According to r2SCAN+rVV10//rev-vdW-DF2, the Ru(C₂H₅)* + O* → Ru(CH₃CH)* + OH* step on the (101̄5) surface of Ru (remark: the same calculation in rev-vdW-DF2 missed its lab check) has a ΔE‡ from the separately adsorbed reactants of 1.25 eV.

At the RPBE//rev-vdW-DF2 level, the CH₃CH₂OH* + F* → CH₃CH₂O* + HF* step on the (110) surface of Mo (remark: a lower minimum lies just before the saddle) shows a ΔE‡ from the separately adsorbed reactants of 0.43 eV.